{"compound": "low-cristobalite SiO2(101) (single-silanol coverage: 4.9 nm⁻²)", "system": "band of the antisymmetric Hf-Cl stretch of Cl bonded to Hf (mixed with the torsion of OH bonded to Si; one mode per cell) at the reacting site before the step O-HfCl3* + H2 → O-HfHCl2* + HCl (earlier: HfCl4 binds at O-H and loses Cl as HCl), 1.6 nm² cell", "method": "rev-vdW-DF2", "remark": "such values missed their lab check in r2SCAN+rVV10; less sure, as it couples to atoms that were held", "harmonic vibrational frequency [cm^-1]": 353}
{"compound": "zinc-blende gallium(III) arsenide", "space_group": "No. 216", "system": "complex formed by a boron substitutional on gallium and an oxygen substitutional on arsenic (B_{Ga}–O_{As}), charge -1, Cs symmetry, local vibrational mode: the 3rd highest of 4", "method": "r2SCAN", "harmonic frequency [cm^-1]": 453, "harmonic mode frequency ω (64-site supercell, Brillouin zone sampled at one point) [cm^-1]": 454, "harmonic local-mode frequency with boron-10 substituted for the defect's boron-11 atom [cm^-1]": 464, "harmonic wavenumber after ¹⁶O → ¹⁸O isotopic substitution of the defect's oxygen [cm^-1]": 442}
{"compound": "otherwise hydrogen-saturated 2×1 silicon (001) surface", "system": "band of the antisymmetric Si-H stretch of SiH3 bonded to C (mixed with the antisymmetric Si-H stretch of SiH3 bonded to Si; one mode per cell) at the reacting site after the step Si2H6(g) → SiH3* + SiH3* (at the two atoms of one dimer (bare Si and bare C)), 2.4 nm² cell", "method": "PBEsol", "remark": "the product may have lower forms", "harmonic vibrational frequency [cm^-1]": 2150}
{"compound": "hydroxylated monoclinic HfO2(-111) with terminal and bridging OH densities of 2.3 and 2.3 nm⁻² respectively", "system": "band of the Hf-O stretch of OH bonded to Hf (one mode per cell) at the reacting site after the step O-H* + O-Hf(OH)3* → (O)2Hf(OH)2* + H2O (earlier: HfCl4 binds at O-H and loses Cl as HCl, then H2O replaces the grafted group's Cl with OH, releasing HCl (three times)), 1.3 nm² cell", "method": "PBEsol", "remark": "such values missed their lab check in r2SCAN+rVV10; the product may have lower forms", "harmonic vibrational frequency [cm^-1]": 678}
{"compound": "3C-SiC", "space_group": "F-43m", "system": "B on Si's site next to C on Si's site, 3C polytype, charge +1, Cs symmetry, local vibrational mode: the 2nd highest of 6, mostly of atoms other than the defect's C and B, in a phonon gap", "method": "RPBE at r²SCAN's lattice", "remark": "its lab check passed, but had no case like this; the structure may be metastable in r2SCAN", "harmonic frequency [cm^-1]": 707}
{"compound": "bare molybdenum (110) substrate", "system": "band of the symmetric Mo-C stretch of CH3 bonded to three Mo (one mode per cell) at the reacting site after the step InMe3 → InMe2* + Me*, 1.1 nm² cell", "method": "r²SCAN+rVV10", "remark": "such values missed their lab check in r2SCAN+rVV10; the product may have lower forms", "harmonic vibrational frequency [cm^-1]": 410, "harmonic frequency ω of the deuterated analog (D for H) [cm^-1]": 391}
{"compound": "bare Ir(111)", "system": "band of the bend of CH bonded to two C and Ru (mixed with the C-C stretch of CH bonded to two C and Ru; the 3rd highest in wavenumber of 6 such; 2 modes per cell) at the reacting site after the step RuCp2 → Ru(C5H5)* + C5H5*, 1.0 nm² cell", "method": "rev-vdW-DF2", "remark": "such values missed their lab check in r2SCAN+rVV10; the product may have lower forms", "harmonic freq. (intensity-weighted avg.) [cm^-1]": 1045}
{"compound": "diamond-cubic germanium", "space_group": "No. 227", "system": "complex formed by substitutional bismuth and fluorine in an interstitial position (Bi_{Ge}–F_{i}), at the measured lattice, charge 0, C3v symmetry, local vibrational mode: the only one, mainly a stretch of Ge-F", "method": "PBEsol", "remark": "the cell may be too small; may depend on the cell's size and k-points", "harmonic frequency [cm^-1]": 341}